| crystal | symmetry | case | functional | remark | result | measured |
|---|---|---|---|---|---|---|
| monoclinic Sr₂Hf₃O₈ | C2/m | under 3 GPa | r2SCAN meta-GGA | - | static dielectric constant 13.4 | - |
| rhombohedral Sc₂SnO | R3̄m | - | r2SCAN meta-GGA | - | density of states within about 0.2 eV of the Fermi level 0.457 states/eV per atom; mean Fermi velocity 5.168 10⁵ m/s; Drude plasma energy (mean over directions) 4.981 eV; Drude plasma energy (in the basal plane) 5.798 eV; resistivity times mean free path, ρλ (mean over directions) 12.96 10⁻¹⁶ Ω m²; resistivity times mean free path, ρλ (in the basal plane) 9.628 10⁻¹⁶ Ω m² | - |
| cubic PdSn₂ | Fm3̄m | - | HSEsol | - | calculated band gap 0.00 eV | PdSn2 (phase not stated): band gap = 0 eV (a metal, no gap) |
| hexagonal SrZn₂Pd₃ | P6/mmm | - | DFT (PBEsol) | - | elastic Debye temperature 319.3 K | - |
| trigonal V₃Mo₃Al₂C₄ | P3m1 | - | r2SCAN meta-GGA | - | resistivity from phonons at 300 K (in the basal plane) 51.01 μΩ cm; resistivity from phonons at 300 K (along c) 423.7 μΩ cm; electron-phonon coupling constant λ 0.799; electrons' mean free path at 300 K 2.106 nm | - |
| Nb2WB6 | R-3m | on the lattice of Mo2WB6 | HISS | - | calculated band gap 0.00 eV | - |
| orthorhombic MgPt₂Ni | Cmmm | +4.5% shear, axes [010] and [100] | MACE-MPA-0 (machine-learned potential) | - | energy relative to the unstrained cell 8.631 meV/atom; shear stress 4.259 GPa | - |
| rhombohedral GdGa₃O₆ | R3 | ε_[0001] = +1.2%, uniaxial | HSE06 hybrid DFT | - | volume 10.8 Å³/atom | - |
| RbLiCdS2 | P3m1 | - | DFT (PBEsol) | without LO-TO splitting | highest zone-center phonon 333 cm-1 | - |
| tetragonal SrZnW₂O₈ | I4̄ | - | r²SCAN+rVV10 | doubtful | hole mass (harmonic mean over directions) 2.077 m_e | - |
| Cd4Co | I4/m | +0.75% biaxial strain in the (001) plane | HSEsol | - | calculated band gap 0.00 eV | - |
| monoclinic Fe₂Pt₂Al | C2/m | - | vdW-DF-C09 | doubtful: it includes the strain energy of another functional's geometry | formation energy -0.41 eV/atom | - |